First-principles data

With HSE, we obtain for interstitial P in zinc-blende Ge₀.₅Si₀.₅ in F-43m (ordered model, charge +1) (remark: from a small supercell, whose images affect the defect strongly) a shortest P–Si distance around P (×3) of 2.36 Å and a shortest P–Ge distance around P (×3) of 2.49 Å.